According to DFT-r2SCAN, lead at the indium position (Pb_In) (site 2 of 2) in In3Al3B2N8 (space group Cmm2, orthorhombic) (1-in-6 replacement) (remark: doubtful) has a total magnetization of the cell of 0.500 μ_B and a maximum local spin moment of 0.083 μ_B.
According to DFT-PBEsol, boron at the germanium position (B_Ge) in α-PbO2-type germanium oxide (1-in-8 replacement) has a total magnetization of the cell of 1 μ_B and a maximum local spin moment of 0.313 μ_B.
At the vdW-DF2 level, indium at the magnesium position (In_Mg) (site 2 of 2) in Mg2ZnSn5O8 (space group Pmm2, orthorhombic) (1-in-4 replacement) (remark: doubtful) shows a total magnetization of the cell of 0.000 μ_B and a maximum local spin moment of 0.000 μ_B.
At the DFT-PBEsol level, a neutral indium-site vacancy (V_In) (site 1 of 4) in In4Al3Sb7 (space group Cm, monoclinic) (calculated in a cell of 42 atoms) (remark: doubtful: the moment doesn't fit the electron count, so bands are partly filled on this k-mesh) shows a total magnetization of the cell of 0.533 μ_B and a maximum local spin moment of 0.048 μ_B.
According to PBEsol+D3, silicon at the nitrogen position (Si_N) in P4N3Cl11 (space group R3, rhombohedral) (1-in-6 replacement) has a total magnetization of the cell of 1 μ_B and a maximum local spin moment of 0.612 μ_B.
According to DFT-PBEsol, indium at the titanium position (In_Ti) (site 2 of 2) in La4Ti3O12 (space group R-3, rhombohedral) (1-in-6 replacement) has a total magnetization of the cell of 0.995 μ_B and a maximum local spin moment of 0.238 μ_B.
According to DFT-PBEsol, chlorine at the oxygen position (Cl_O) (site 4 of 4) in Ba2ZnSi2O7 (space group C2/c, monoclinic) (1-in-14 replacement) has a total magnetization of the cell of 0.926 μ_B and a maximum local spin moment of 0.101 μ_B.
According to DFT-r2SCAN, a chromium substitutional (Cr_Si) in elemental silicon-III (1-in-64 replacement) (remark: doubtful: the moment doesn't fit the electron count, so bands are partly filled on this k-mesh) has a total magnetization of the cell of 2.5 μ_B and a maximum local spin moment of 2.837 μ_B.